Computed values

crystal; system; functional; remark; result
bare Ru(0001); Hf atom (bonded to 10 C and 2 Cl, and to Ru of the surface) of intact adsorbed HfCp2Cl2, coverage 0.99 per nm²; RPBE ΔSCF on r2SCAN+rVV10 geometries; "its lab check passed, but had no case like this; its calibration, in a metal, may not carry over; at best metastable, as a reacted form is lower; less sure for a transition metal in a compound"; E_B(Hf 4f7/2) (E_F = 0, calibrated to one experimental line) 16.08 eV
the fcc Cu(111) / Rh2Si-terminated MnP-type RhSi(101) junction; listed from the bottom up, matched at 20:4 surface cells, strained by up to 1.8%, each crystal's close-packed rows turned from the last one's by 10°; r2SCAN meta-GGA; "this method missed its lab check; an idealized interface"; work of adhesion between bottom Cu and top RhSi 2.67 J m⁻²
glassy InGaZnO4; "O atom (bonded to 1 In, 1 Ga and 1 Zn; 2.78 Å from the defect) at interstitial H (charge +1; as a hydroxyl; nearest metals Zn at 2.5 Å, Zn at 2.5 Å, In at 2.6 Å, Zn at 2.7 Å and Ga at 3.1 Å)"; LAK on r2SCAN geometries; "such values missed their lab check; a learned potential made the glass; includes a lasting rearrangement of the glass"; ¹⁷O C_Q 4.40 MHz
a shorted capacitor of tetragonal (P4mm) BaTiO3 (001) between RuO2-ended SrRuO3(001) electrodes; 17 cation planes thick, ending in BaO, cubic perovskite SrRuO3 strained to fit the film, abrupt single-domain model, with Ca in place of all the outermost cations at its top interface, polarized toward the top interface, planes counted from the interface that the polarization points away from; r2SCAN+rVV10; not checked against measurements; "DOS at the Fermi level in cation layer 1 0.025 per eV per cation; DOS at the Fermi level in cation layer 2 0.024 per eV per cation; DOS at the Fermi level in cation layer 3 0.00094 per eV per cation; DOS at the Fermi level in cation layer 4 0.00097 per eV per cation; DOS at the Fermi level in cation layer 5 1.8e-05 per eV per cation; DOS at the Fermi level in cation layer 6 4.8e-05 per eV per cation"
amorphous In-Ga-Zn oxide (In:Ga:Zn = 4:1:1); "In atom (bonded to 5 O; to 6 O without the defect; 2.65 Å from the defect) at an O vacancy holding one H (charge +1; as H on metal; the missing O was bonded to 3 In and 1 Ga; nearest metals In at 2.1 Å, Ga at 2.2 Å, In at 2.3 Å, In at 2.7 Å and Zn at 3.0 Å)"; HSE06 on r2SCAN geometries; "such values missed their lab check, which had only other elements; a learned potential made the glass"; ¹¹⁵In C_Q -247 MHz
H/AlN(0001); "reaction GaCl3(g) + H* → GaCl2* + HCl(g) (exchange with a surface group; the molecule's Cl atom bonds to the surface group's H atom, and the rest of the molecule stays on the surface) at a surface Al atom, three out of four top-layer atoms carry H, 1.00 nm² simulation cell"; transition-state theory on r2SCAN+rVV10; not checked against measurements; "log10(rate/s⁻¹) per free site from the gas at 1 Torr, 1100 °C 3.6; log10(rate/s⁻¹) per free site from the gas at 1 Torr, 1350 °C 3.4; log10(rate/s⁻¹) per free site from the gas at 1 Torr, 1600 °C 3.3; log10(k/s⁻¹) from the adsorbed state at 1100 °C 7.5; log10(k/s⁻¹) from the adsorbed state at 1350 °C 8.4; log10(k/s⁻¹) from the adsorbed state at 1600 °C 9.1"
wurtzite AlN with Ca on 16.7% of the cation sites and Zr on 16.7% of the cation sites; (0001) film at -3% biaxial strain, one quasi-random Al32Ca8Zr8N48 cell, single domain; DFT-LDA; the same calculation in r2SCAN+rVV10 missed its lab check; d33,f (clamped film, out-of-plane) 4.54 pm/V
gas-phase reaction Ru(C2H5)Cp(CO)2 → Ru(C2H5)Cp(CO) + CO; -; ωB97M-V//PBE0-D3(BJ); this method missed its lab check; reaction enthalpy Δ_rH at T = 298 K 132.7 kJ mol⁻¹